According to OFR2, Nb6RuSn (space group Pm-3, No. 200) has a volume per atom of 17 Å3/atom.
At the r2SCAN+rVV10 level, Zr6CB5 (space group P4/mmm, No. 123) shows a volume per atom of 14 Å3/atom.